| formula | case | method | remark | result |
|---|---|---|---|---|
| OH-terminated SiO2(101) (α-cristobalite, single silanols, 4.9 OH nm⁻²) | etch step (*O)3HfF + HCl(g) → (*O)2HfClF···*OH (HCl adding across the Hf-O back bond; Hf in place of the reacting Si atom), 1.63 nm² cell | transition-state theory on r2SCAN+rVV10 | this method missed its lab check on barriers | base-10 logarithm of the reaction rate in s⁻¹ per unoccupied site, starting from the gaseous reactant at 1 Torr and 600 °C 4.0 |
| Si(110):H | reaction CH3(g) + H* → CH4(g) (abstraction by a radical) at a surface Si atom, 1.25 nm² cell | transition-state theory on RPBE//r2SCAN+rVV10 | r2SCAN+rVV10 missed its lab check on barriers | base-10 logarithm of the forward reaction rate (s⁻¹ per vacant site) for the gaseous reactant at 1 Torr and 400 °C 2.9; base-10 logarithm of the forward reaction rate (s⁻¹ per vacant site) for the gaseous reactant at 1 Torr and 600 °C 3.3; base-10 logarithm of the forward reaction rate (s⁻¹ per vacant site) for the gaseous reactant at 1 Torr and 800 °C 3.5; base-10 logarithm of the forward reaction rate (s⁻¹ per vacant site) for the gaseous reactant at 1 Torr and 1000 °C 3.7 |
| Cl-passivated Si(001)-2×1 | reaction AsH3(g) + Cl* → AsH2* + HCl(g) (exchange with a surface group; the two bonds swap partners) at a surface Ge atom next to Si, 2.36 nm² cell | transition-state theory on rev-vdW-DF2//r2SCAN+rVV10 | not checked against measurements | base-10 logarithm of the forward reaction rate (s⁻¹ per vacant site) for the gaseous reactant at 1 Torr and 400 °C -2.5; base-10 logarithm of the forward reaction rate (s⁻¹ per vacant site) for the gaseous reactant at 1 Torr and 600 °C -1.3; base-10 logarithm of the forward reaction rate (s⁻¹ per vacant site) for the gaseous reactant at 1 Torr and 800 °C -0.4; base-10 logarithm of the forward reaction rate (s⁻¹ per vacant site) for the gaseous reactant at 1 Torr and 1000 °C 0.2 |
| (100) germanium with a 2×1 dimer reconstruction and every dimer atom singly H-terminated | etch step (*Ge)GeF3 + HCl(g) → *GeH + GeClF3(g) (HCl breaking the last Ge-Ge back bond; once the site has reacted with 2 HF), 1.28 nm² cell | transition-state theory on HSE06-D3(BJ)//r2SCAN+rVV10 | r2SCAN+rVV10 missed its lab check on barriers; other bonds change too | base-10 logarithm of the reaction rate in s⁻¹ per unoccupied site, starting from the gaseous reactant at 1 Torr and 25 °C -23.0; base-10 logarithm of the reaction rate in s⁻¹ per unoccupied site, starting from the gaseous reactant at 1 Torr and 250 °C -12.0; base-10 logarithm of the reaction rate in s⁻¹ per unoccupied site, starting from the gaseous reactant at 1 Torr and 600 °C -6.0; log₁₀[k(25 °C)/s⁻¹] for reaction from the adsorbed complex -18.2; log₁₀[k(250 °C)/s⁻¹] for reaction from the adsorbed complex -5.3; log₁₀[k(600 °C)/s⁻¹] for reaction from the adsorbed complex 1.5 |